Simulation summary

DFT (PBEsol) gives Fe₂CoPt₃Ni₂ intermetallic (Fmm2) a mean interatomic distance between cobalt and its 12 nearest neighbouring atoms of 2.608 Å.
DFT (PBEsol) gives MnCo₃Pt₂Ni₂ intermetallic (C2/m) a mean interatomic distance between cobalt and its 12 nearest neighbouring atoms of 2.570 Å and a mean interatomic distance between manganese and its 12 nearest neighbouring atoms of 2.570 Å.
DFT (PBE) gives Co₃Re intermetallic (Imm2) a mean interatomic distance between cobalt and its 12 nearest neighbouring atoms of 2.545 Å.
DFT (PBEsol) predicts that Co₉Ag₂Cu intermetallic (Pm) has a mean interatomic distance between cobalt and its 12 nearest neighbouring atoms of 2.517 Å.